First-principles data

- a-SiO2 slab with 4.1 surface OH per nm², reaction C8H18O3P* + H2O → OctPO3H2 + OH* at a full inhibitor layer of octylphosphonic acid (bound by OctPO3H2 + OH* → PC8H18O3* + H2O; 4.1 per nm²), 1.45 nm² slab cell, gas phase at 10 Pa: transition-state theory on HSE06-D3(BJ)//r2SCAN+rVV10 (remark: r2SCAN+rVV10 missed its lab check on layers' densities and losses; a higher saddle may lie on the way; no saddle was found; one patch of a glass that a learned potential made; the loss may only thin the layer; the reference surface relaxed to a lower form; the slab has a lower form) log₁₀ of the net reaction rate per surface site (s⁻¹) at 150 °C, side reactions ignored -3.6, log₁₀ of the net reaction rate per surface site (s⁻¹) at 250 °C, side reactions ignored -0.9, log₁₀ of the net reaction rate per surface site (s⁻¹) at 350 °C, side reactions ignored 1.0, log₁₀ of the net reaction rate per surface site (s⁻¹) at 450 °C, side reactions ignored 2.1
- amorphous MoO3 surface bearing 4.1 OH groups per square nanometer, a model of the native oxide on Mo metal, reaction O-H* + MoO2Cl2 → O-MoO2Cl* + HCl at a full inhibitor layer of bis(dimethylamino)dimethylsilane (bound by SiMe2(NMe2)2 + H* → SiC4H12N* + C2H7N; 2.0 per nm²), in-plane cell area 1.46 nm²: rev-vdW-DF2//r2SCAN+rVV10 (remark: not checked against measurements; one patch of a glass that a learned potential made) energy of the adsorbed products relative to the separated reactants -0.15 eV, overall energy change of reaction from isolated reactants to isolated products 0.13 eV
- amorphous Si3N4 with 4.3 NH2 and 4.3 NH per nm², reaction C4H7O2* + H2O → nPrCOOH + OH* at a full inhibitor layer of butanoic acid (bound by nPrCOOH + NH2* → C4H7O2* + NH3; 4.3 per nm²), 1.16 nm² cell: ωB97M-V//r2SCAN+rVV10 (remark: r2SCAN+rVV10 missed its lab check on layers' densities and losses; a higher saddle may lie on the way; a lower path may exist; an unconfirmed saddle; its edge-sharing tetrahedra may be unusually reactive; one patch of a glass that a learned potential made; the slab has a lower form) ETS − EIS, with the adsorbed state as initial state (IS) 1.00 eV, ETS − E(separated reactants) 0.37 eV
- clean Pt(111), reaction MoO2(acac)2 → C10H13MoO6* + H* (by C-H scission; MoO2(acac)2 = bis(acetylacetonato)dioxomolybdenum), in-plane cell area 1.67 nm²: r2SCAN+rVV10 (remark: its electronic state is in doubt) net Bader charge of the reacting Pt atom at the TS 0.05 e, net Bader charge of the reacting C atom at the TS -0.10 e, net Bader charge of the reacting H atom at the TS 0.08 e
- clean Mo(110), reaction [C6H13S]* + MoO2Cl2 → Cl* + [C6H13S]MoO2Cl* at a full inhibitor layer of hexanethiol (bound by HexSH → C6H13S* + ½ H2; 5.9 per nm²), less one molecule per cell,, in-plane cell area 1.54 nm²: optB88-vdW//r2SCAN+rVV10 (remark: not checked against measurements; the reference layer relaxed to a lower form; the top may be a constrained point on the way into the layer) ETS − E(separated reactants) 0.18 eV
- bare Mo(110) versus amorphous HfO2 with 6.7 OH per nm², initial uptake of (cyclopentadienyl)indium with no inhibitor, precursor at 10 Pa: transition-state theory on r2SCAN+rVV10 (no better than guessing on published processes) (remark: this method missed its lab check on sticking probabilities; first steps on ideal surfaces, not a film's selectivity; one patch of a glass that a learned potential made; this approach missed its lab check on selectivity; uptake on Mo(110) may be too high) base-10 logarithm of the uptake rate on Mo(110) relative to HfO2 at 150 °C 2.4, base-10 logarithm of the uptake rate on Mo(110) relative to HfO2 at 250 °C 2.7, base-10 logarithm of the uptake rate on Mo(110) relative to HfO2 at 350 °C 2.9
- clean Co(0001), tricarbonyl(trimethylenemethane)ruthenium adsorbed on a full inhibitor layer of trimethoxy(propyl)silane (bound by Si(nPr)(OMe)3 → SiC6H15O3* + ½ H2; 1.4 per nm²), 1.47 nm² slab cell, gas phase at 10 Pa: transition-state theory on rev-vdW-DF2//r2SCAN+rVV10 (remark: not checked against measurements; it binds more strongly between the inhibitors; with estimated vibrations) log10 θeq of the intact molecule at 250 °C, neglecting reactions -10.1
- clean Ru(0001), triisobutylaluminium adsorbed on a full inhibitor layer of butanethiol (bound by BuSH → C4H9S* + ½ H2; 5.7 per nm²), less one molecule per cell,, in-plane cell area 1.57 nm²: r2SCAN+rVV10 (remark: not checked against measurements) ΔE_ads for the molecularly adsorbed state (negative = stable) -0.79 eV
- bare TiN(100), reaction [C2H5O]* + Ru(chd)(CO)3 → [C2H5O]Ru(chd)(CO)2* + CO (Ru(chd)(CO)3 = tricarbonyl(1,3-cyclohexadiene)ruthenium) at a full inhibitor layer of ethanol (bound by EtOH → C2H5O* + ½ H2; 6.7 per nm²), less one molecule per cell,, 1.78 nm² cell, gas at 10 Pa: transition-state theory on rev-vdW-DF2//r2SCAN+rVV10 (remark: not checked against measurements; from a constrained structure, not a true saddle; with estimated vibrations) decadic logarithm of the rate coefficient in s⁻¹ for reaction out of the adsorbed state at 250 °C -25.3
- amorphous WO3 with 4.1 OH/nm² (model of the native oxide on W), reaction O-H* + Ru(EtCp)(dmpd) → O-Ru(EtCp)* + Hdmpd (Ru(EtCp)(dmpd) = (2,4-dimethylpentadienyl)(ethylcyclopentadienyl)ruthenium), 1.46 nm² slab cell, gas phase at 10 Pa: transition-state theory on optB88-vdW//r2SCAN+rVV10 (remark: r2SCAN+rVV10 missed its lab check on sticking probabilities; a lower path may exist; one patch of a glass that a learned potential made; the saddle may be that of another motion) log₁₀ of the net reaction rate per surface site (s⁻¹) at 150 °C, side reactions ignored 4.1, log₁₀ of the net reaction rate per surface site (s⁻¹) at 250 °C, side reactions ignored 4.1, log₁₀ of the net reaction rate per surface site (s⁻¹) at 350 °C, side reactions ignored 4.1, log₁₀ of the net reaction rate per surface site (s⁻¹) at 450 °C, side reactions ignored 4.0
- (-111) facet of monoclinic HfO2 bearing 2.3 terminal and 2.3 bridging hydroxyl (OH) groups per square nanometer, reaction [C4H9S]* + MoO2Cl2 → Cl* + [C4H9S]MoO2Cl* at a full inhibitor layer of butanethiol (bound by BuSH + OH* → C4H9S* + H2O; 3.8 per nm²), less one molecule per cell,, 1.31 nm² slab cell, gas phase at 10 Pa: transition-state theory on HSE06-D3(BJ)//r2SCAN+rVV10 (remark: not checked against measurements; from a constrained structure, not a true saddle; in the adsorbed product the ligand only bridges to the surface; the product can fall back, so it assumes a further step that takes 1 s; the separated products may be too high; with estimated vibrations) log₁₀ of the net reaction rate per surface site (s⁻¹) at 250 °C, side reactions ignored -2.2, log₁₀ of the net reaction rate per surface site (s⁻¹) at 400 °C, side reactions ignored -1.7, log₁₀ of the net reaction rate per surface site (s⁻¹) at 550 °C, side reactions ignored -2.0
- hydroxylated monoclinic ZrO2(-111) with 4.5 bridging OH nm⁻², (benzene)(1,3-cyclohexadiene)ruthenium adsorbed, in-plane cell area 1.33 nm²: transition-state theory on HSE06-D3(BJ)//r2SCAN+rVV10 (remark: not checked against measurements) activation energy for molecular desorption from the Arrhenius equation at 250 °C 1.08 eV, log10 of the rate coefficient for molecular desorption in s⁻¹ at 150 °C 5.2, log10 of the rate coefficient for molecular desorption in s⁻¹ at 250 °C 7.7, log10 of the rate coefficient for molecular desorption in s⁻¹ at 350 °C 9.3, log10 of the rate coefficient for molecular desorption in s⁻¹ at 450 °C 10.5
- bare TiSi2(001) in the C54 phase, reaction C5H4N* + H2 → pyridine + H* at a full inhibitor layer of pyridine (bound by pyridine → C5H4N* + H*; 3.8 per nm²), in-plane cell area 1.57 nm²: rev-vdW-DF2//r2SCAN+rVV10 (remark: r2SCAN+rVV10 missed its lab check on layers' densities and losses; a higher saddle may lie on the way; other bonds change too; the slab has a lower form) ETS − EIS, with the adsorbed state as initial state (IS) 1.33 eV, ETS − E(separated reactants) 1.19 eV
- wurtzite CoO(0001) with 5.7 bridging OH per nm² (a model of cobalt's native oxide), reaction O-H* + MoO2Cl2 → O-MoO2Cl* + HCl at a full inhibitor layer of 3-hexyne (bound by hexyne + H* → C6H11*; 2.8 per nm²), 1.40 nm² cell: optB88-vdW//r2SCAN+rVV10 (remark: not checked against measurements; a higher saddle may lie on the way; an unconfirmed saddle; this method nearly closes the oxide's gap) ETS − E(separated reactants) 0.58 eV, ETS − EIS, with the adsorbed state as initial state (IS) 1.23 eV, increase in TS energy caused by the inhibitor, relative to the uninhibited surface, each at its best site 2.01 eV
- pristine W-terminated WC(0001) surface, reaction C4H12NSi* → CH3* + C3H9NSi* at a full inhibitor layer of (dimethylamino)trimethylsilane (bound by SiMe3(NMe2) → SiC4H12N* + CH3*; 1.1 per nm²), in-plane cell area 0.88 nm²: transition-state theory on r2SCAN+rVV10 (remark: this method missed its lab check on layers' densities and losses; with estimated vibrations) Arrhenius Ea of the forward reaction at 250 °C 0.98 eV, forward Arrhenius parameter lg(A/s⁻¹) at 250 °C 13.1, base-10 logarithm of the forward rate constant in s⁻¹ at 250 °C 3.6, log10 of the forward turnover frequency in s⁻¹ at 250 °C, neglecting the reverse reaction 3.6
- amorphous Si3N4 with 4.3 NH2 and 4.3 NH per nm² versus amorphous SiO2 with 4.1 OH per nm², initial uptake of (cyclopentadienyl)tris(dimethylamido)hafnium with no inhibitor, precursor at 10 Pa: transition-state theory on rev-vdW-DF2//r2SCAN+rVV10 (no better than guessing on published processes) (remark: this method missed its lab check on sticking probabilities; first steps on ideal surfaces, not a film's selectivity; one patch of a glass that a learned potential made; the slab has a lower form; this approach missed its lab check on selectivity; uptake on Si3N4 may be too low) log10 of the Si3N4/SiO2 uptake rate ratio at 150 °C -4.7, log10 of the Si3N4/SiO2 uptake rate ratio at 250 °C -5.4, log10 of the Si3N4/SiO2 uptake rate ratio at 350 °C -5.8
- clean W(110), reaction HfCp(NMe2)3 → Hf(C5H5)(NMe2)2* + NMe2* (HfCp(NMe2)3 = (cyclopentadienyl)tris(dimethylamido)hafnium) at a full inhibitor layer of butyltrihydroxysilane (bound by Si(nBu)(OH)3 → SiC4H11O3* + ½ H2; 5.4 per nm²), 1.48 nm² slab cell, gas phase at 10 Pa: transition-state theory on rev-vdW-DF2//r2SCAN+rVV10 (remark: not checked against measurements; a surface atom is drawn up, over an unknown barrier; from a constrained structure, not a true saddle; the final products' energy is unknown; with estimated vibrations) log₁₀ of the net reaction rate per surface site (s⁻¹) at 150 °C, side reactions ignored -129.2, log₁₀ of the net reaction rate per surface site (s⁻¹) at 250 °C, side reactions ignored -105.9, log₁₀ of the net reaction rate per surface site (s⁻¹) at 350 °C, side reactions ignored -90.0
- Si0.5Ge0.5(100)-(2×1), with one H on each dimer atom, reaction Ge-H* + MoCl5 → Ge-Cl* + MoHCl4, 1.22 nm² cell: optB88-vdW//r2SCAN+rVV10 (remark: r2SCAN+rVV10 missed its lab check on barriers; one random arrangement of the alloy) ETS − EIS, with the adsorbed state as initial state (IS) 0.62 eV, ETS − E(separated reactants) -0.37 eV
- clean Cu(111), reaction RuCpEt(CO)2 → Ru(C5H5)Et(CO)* + CO* (RuCpEt(CO)2 = dicarbonyl(cyclopentadienyl)(ethyl)ruthenium) at a full inhibitor layer of butanethiol (bound by BuSH → C4H9S* + ½ H2; 6.1 per nm²), 1.48 nm² slab cell, gas phase at 10 Pa: transition-state theory on optB88-vdW//r2SCAN+rVV10 (remark: not checked against measurements; a surface atom is drawn up, over an unknown barrier; from a constrained structure, not a true saddle; its electronic state is in doubt; with estimated vibrations) Arrhenius Ea of the reaction from the adsorbed state at 250 °C 3.57 eV, decadic logarithm of the rate coefficient in s⁻¹ for reaction out of the adsorbed state at 250 °C -22.1, lg of the reactive collision probability at the surface at 250 °C -35.9
- Si(100)-(2×1), with one H on each dimer atom, carrying the product of Mo(cht)(CO)3 → Mo(cht)(CO)2* + CO, reaction Mo(cht)(CO)2* + H2 → Mo(cht)(CO)(H2)* + CO, 1.18 nm² cell: optB88-vdW//r2SCAN+rVV10 (remark: not checked against measurements; the saddle may be that of another motion) ETS − EIS, with the adsorbed state as initial state (IS) 1.87 eV, ETS − E(separated reactants) 1.79 eV
- hydroxylated wurtzite ZnO(0001), with 5.6 bridging OH per nm², reaction [C6H6N]* + HfCl4 → Cl* + [C6H6N]HfCl3 at a full inhibitor layer of aniline (bound by aniline + OH* → C6H6N* + H2O; 4.9 per nm²), less one molecule per cell,, 1.44 nm² cell: rev-vdW-DF2//r2SCAN+rVV10 (remark: not checked against measurements; in the adsorbed product the ligand only bridges to the surface; the polar slab has an unscreened field) energy of the adsorbed products relative to the separated reactants 0.20 eV
- clean (100) surface of TiC, reaction HfCp(NMe2)3 → Hf(C5H5)(NMe2)2* + NMe2* (HfCp(NMe2)3 = (cyclopentadienyl)tris(dimethylamido)hafnium), in-plane cell area 1.21 nm²: RPBE//r2SCAN+rVV10 (remark: r2SCAN+rVV10 missed its lab check on barriers; a higher saddle may lie on the way; crowded by its periodic images; the saddle covers only part of the step; the saddle may be that of another motion) ETS − EIS, with the adsorbed state as initial state (IS) 0.68 eV, ETS − E(separated reactants) 2.45 eV
- amorphous Al2O3 with 7.2 OH per nm², carrying the product of O-H* + Mo(PhEt)2 → O-Mo(PhEt)(PhEt·H)*, reaction Mo(PhEt)(PhEt·H)* + H2 → Mo(PhEt·H)(H2)* + PhEt, 2.22 nm² cell, gas at 10 Pa: transition-state theory on HSE06-D3(BJ)//r2SCAN+rVV10 (remark: not checked against measurements; a lower path may exist; one patch of a glass that a learned potential made; the adsorbed product is no minimum; the slab has a lower form; with estimated vibrations) log₁₀ of the net reaction rate per surface site (s⁻¹) at 150 °C, side reactions ignored -16.0, log₁₀ of the net reaction rate per surface site (s⁻¹) at 250 °C, side reactions ignored -11.3, log₁₀ of the net reaction rate per surface site (s⁻¹) at 350 °C, side reactions ignored -8.2, log₁₀ of the net reaction rate per surface site (s⁻¹) at 450 °C, side reactions ignored -5.9